Within ωB97X-D3(BJ), the transition state of the gas-phase reaction RuCp2 + Si(OCH3)(OSiH3)3 → Ru(CH3O)Cp + Si(OSiH3)3(cyclo[CHCHCHCHCH]) (singlet path, step 1 of 2; second reactant: a molecular model of a methoxy group; surface modeled: silica) (remark: another of the model's groups binds in the highest saddle, which may lie too low) is found to have a Ru-C distance (bond that the reaction breaks) of 2.13 Å, a Ru-C Mayer bond order (bond that the reaction breaks) of 1.49, a Si-O distance (bond that the reaction breaks) of 1.73 Å, a Si-O Mayer bond order (bond that the reaction breaks) of 0.78, a Ru-O distance (bond that the reaction forms) of 2.14 Å and a Ru-O Mayer bond order (bond that the reaction forms) of 0.20.
Within ωB97X-D3(BJ), the gas-phase formation of Ru(CH₃)₃Cl and Al(CH₃)₂Cl from Ru(CH₃)₂Cl₂ and Al(CH₃)₃ via ligand exchange is found to have a Ru-C distance (new bond in the first product) of 1.98 Å, a Ru-C Mayer bond order (new bond in the first product) of 1.11, a Hirshfeld charge on the Ru in the first product of 0.50 e, a Al-Cl distance (new bond in the second product) of 2.11 Å, a Al-Cl Mayer bond order (new bond in the second product) of 1.14 and a Hirshfeld charge on the Al in the second product of 0.58 e.